First-principles data

Cl1 Cr1 Ga1 O4 V1 (C2/m) | r2SCAN+U | ΔEf -2.08 eV per atom
Cs2InPO4 (P213) | HSE | ΔEf -1.93 eV per atom
Li1 Mo1 O4 Ti1 (P4122) | r2SCAN+U | ΔEf -2.62 eV per atom
Cu2 Ge1 H1 I3 Si1 (P3m1) | HSE06+D3 | ΔEf -0.13 eV per atom
Cu1 Ge1 La5 S4 (R3m) | r²SCAN | ΔEf -1.98 eV per atom
Br3 O1 Ta1 (I4/mmm) | r²SCAN | ΔEf -1.65 eV per atom
Cd2 Na1 Pr1 S4 (P-3m1) | r²SCAN | ΔEf -1.40 eV per atom
Ag1 Fe2 Se3 (Pnma) | r²SCAN | ΔEf -0.35 eV per atom